We ran DFT (r2SCAN) on Hf$_2$ZrB$_6$ (P6$_3$/mmc) and found that its density is 9.45 g/cm³, its energy above competing phases is 1 meV/atom, its cohesive energy is 7.24 eV/atom and its states at Fermi level is 0.08 per eV per atom.
We ran DFT (r2SCAN) on Cs2MgSn (Cmcm) (no spin) and found that its density is 3.53 g/cm³ and its cohesive energy is 1.83 eV/atom.
We ran DFT-PBE on Ca2PdPb (Fm-3m) and found that its density is 6.27 g/cm³, its energy above competing phases is 73 meV/atom, its cohesive energy is 3.16 eV/atom and its states at Fermi level is 0.59 per eV per atom.
When ZrCuP (Pnma) is calculated with DFT (r2SCAN), the density is 6.91 g/cm³, the energy above competing phases is 141 meV/atom and the states at Fermi level is 0.20 per eV per atom.
When CuFeO(AsO$_4$) (C2/c) is calculated with DFT (r2SCAN), the density is 4.96 g/cm³, the energy above competing phases is 36 meV/atom and the cohesive energy is 4.47 eV/atom.
As measured, Sb2S3 (Pnma) has a density of 4.64 g/cm³ (288 to 298 K) and a cohesive energy of 3.12 eV per atom (heats of formation). We ran r2SCAN+rVV10 on Sb2S3 (Ama2) and found that its density is 4.09 g/cm³ and its cohesive energy is 3.24 eV/atom.
We ran DFT (r2SCAN) on Lu$_5$Ir$_6$Ge$_6$ (Im-3m) and found that its density is 13.45 g/cm³, its energy above competing phases is 113 meV/atom, its cohesive energy is 6.02 eV/atom and its states at Fermi level is 0.35 per eV per atom.
When LiCoAsO4 (Imma) is calculated with r2SCAN+U, the density is 4.92 g/cm³.
We ran r2SCAN+U on CuMnTeO$_6$ (C2) and found that its density is 5.88 g/cm³ and its energy above competing phases is 21 meV/atom.
When Cs$_2$HfTe$_3$ (C2/c) (spin-restricted) is calculated with DFT-PBE, the density is 4.91 g/cm³ and the cohesive energy is 3.55 eV/atom.
When NaGeB3 (Cmcm) is calculated with DFT (r2SCAN), the density is 3.41 g/cm³, the energy above competing phases is -14 meV/atom and the cohesive energy is 4.84 eV/atom.
When PbF4 (I4/mmm) is measured, the density is 6.7 g/cm³ (293 K) and the cohesive energy is 3.02 eV per atom (heats of formation). When PbF$_4$ (lead tetrafluoride) (R-3) is calculated with DFT (r2SCAN), the density is 5.58 g/cm³, the energy above competing phases is 25 meV/atom and the cohesive energy is 3.28 eV/atom.
We ran DFT (r2SCAN) on DyOCl (P4/nmm) and found that its density is 7.05 g/cm³ and its energy above competing phases is 12 meV/atom.
When LuYCl6 (P-6) is calculated with r2SCAN+rVV10, the density is 4.25 g/cm³, the energy above competing phases is 27 meV/atom and the cohesive energy is 4.73 eV/atom.
When CsFeF3 (C2/c) is calculated with DFT (r2SCAN), the density is 4.54 g/cm³, the energy above competing phases is 61 meV/atom and the cohesive energy is 4.23 eV/atom.
We ran r2SCAN+D4 on ScH2(BH4) (Ibam) and found that its density is 1.81 g/cm³ and its states at Fermi level is 0.031 per eV per atom.